Calculated properties

| crystal | symmetry | theory | remark | harmonic mean of the directional hole effective masses [m_e] |
|---|---|---|---|---|
| Cu2CdTiS2Se2 | C2 | optB88-vdW | doubtful | 0.837 |
| Cs3Ag2AuCl6 | C2/m | LDA | doubtful | 2.829 |
| ZrAuGa | F-43m | MS2 | doubtful | 0.876 |
| Rb2CaThO4 | P2/m | optB88-vdW | - | 1.439 |